First-principles data

* Sn₂Si₄C₃Ge₃ (Cm): PET-OMat-S (machine-learned potential) shear modulus (Hill average) 51.56 GPa, Young's modulus (Hill average) 131.0 GPa, Poisson's ratio (Hill average) 0.270, Vickers hardness (empirical estimate) 7.785 GPa, longitudinal speed of sound in a polycrystal 5.842 km/s, transverse speed of sound in a polycrystal 3.279 km/s
* Li3Pb (Fm-3m), on the lattice of Li3Ge: PET-OMAD-S (machine-learned potential) shear modulus (Hill average) 23.02 GPa, Young's modulus (Hill average) 60.76 GPa, elastic constant C11 68.02 GPa, elastic constant C12 50.12 GPa, elastic constant C44 42.43 GPa, Poisson's ratio (Hill average) 0.320